First-principles data

* gaseous ReO2(NH2), name: amidodioxorhenium: G0W0@ωB97X-D3(BJ)//ωB97X-D3(BJ) (remark: not checked against measurements) binding energy of occupied level 7 counted down from the HOMO, degenerate levels counted once 14.6 eV, binding energy of occupied level 8 counted down from the HOMO, degenerate levels counted once 16.7 eV, binding energy of occupied level 9 counted down from the HOMO, degenerate levels counted once 18.6 eV, binding energy of occupied level 10 counted down from the HOMO, degenerate levels counted once 28.1 eV, binding energy of occupied level 11 counted down from the HOMO, degenerate levels counted once 28.4 eV, binding energy of occupied level 12 counted down from the HOMO, degenerate levels counted once 29.3 eV
* gaseous RuBr, name: ruthenium monobromide: G0W0@ωB97X-D3(BJ)//ωB97X-D3(BJ) (remark: not checked against measurements) binding energy of occupied level 7 counted down from the HOMO, degenerate levels counted once 11.9 eV, binding energy of occupied level 8 counted down from the HOMO, degenerate levels counted once 22.4 eV